| formula | symmetry | method | result |
|---|---|---|---|
| BaMo<sub>3</sub>As<sub>3</sub> | #176 | DFT-r2SCAN | interband ε<sub>2</sub> at 3 eV 12; interband ε<sub>2</sub> at 5 eV 13 |
| ScPtIn<sub>4</sub> | #63 | DFT-r2SCAN | In 5p orbital occupancy per atom 2.1; barycentre of the filled part of the In 5p band referenced to the Fermi energy -3.65 eV |